With transition-state theory on ωB97M-V//r²SCAN+rVV10, we obtain for the reaction O-[C3H9Si]* + Ru(EtCp)(dmpd) → O-Ru(EtCp)* + [C3H9Si]dmpd (Ru(EtCp)(dmpd) = (2,4-dimethylpentadienyl)(ethylcyclopentadienyl)ruthenium) at a full inhibitor layer of (dimethylamino)trimethylsilane (bound by SiMe3(NMe2) + H* → SiC3H9* + C2H7N; 0.7 per nm²) on methylated amorphous SiO2 (a model of SiOCH), with 2.8 Si-CH3 and 1.4 OH per nm² (1.45 nm² cell, gas at 10 Pa) (remark: not checked against measurements; one patch of a glass that a learned potential made; the slab may have a lower form; with estimated vibrations) a log10 of the net rate per site in s⁻¹, ignoring competing reactions (150 °C) of -31.6, a log10 of the net rate per site in s⁻¹, ignoring competing reactions (250 °C) of -25.8 and a log10 of the net rate per site in s⁻¹, ignoring competing reactions (350 °C) of -21.9.